First-principles data

Calculations on an O atom (bonded to 1 In, 1 Ga and 2 Zn; 2.96 Å from the defect) at an O vacancy holding one H (charge +1; as H on metal; the missing O was bonded to 2 In, 1 Ga and 1 Zn; nearest metals Ga at 1.6 Å, Zn at 2.0 Å, In at 2.2 Å, In at 2.6 Å and Zn at 3.3 Å) in non-crystalline InGaZnO4 formed by cooling at 3 kelvin per picosecond with r²SCAN (remark: not checked against measurements; a learned potential made the glass; without the cell's charged background, about 0.2 eV higher per unit of positive charge; with the core hole its sign may differ) yield an initial-state O 1s binding-energy shift (relative to its element's mean in the defect-free film) of -0.03 eV and an initial-state O 1s binding-energy shift (relative to the same atom without the defect) of 0.10 eV.